Simulation summary

Formula & System & Theory & Shortest bond length from Ce to the ligand's O [Å] & Longest bond length from Ce to the ligand's O [Å] & Shortest bond length from Ce to water [Å] & Longest bond length from Ce to water [Å] \\
\hline
[Ce(NO2)(H2O)7]2+ cation in aqueous media & distorted capped square antiprismatic, doublet, ligand bound by 2 O; ligand, in any protonation state: nitrite & B3LYP-D4/C-PCM with no outer waters & 2.648 & 2.711 & 2.572 & 2.605 \\